Formula  Case  Functional  Remark  Classical h⁺ capture barrier (CCD curve crossing, q$_{initial}$ = -1) [eV]  Marcus hole-capture barrier, q = -1 [eV]
monoclinic hafnium oxide  C at an interstitial site, total magnetic moment 0 μB for q = 0 and 1 μB for q = -1, metastable configuration at q = 0  DD-r2SCAN  a lower electronic state was found; one charge is never the lowest (negative U); the host also self-traps holes; such barriers missed their lab check, and real ones can be far lower  1.47  1.10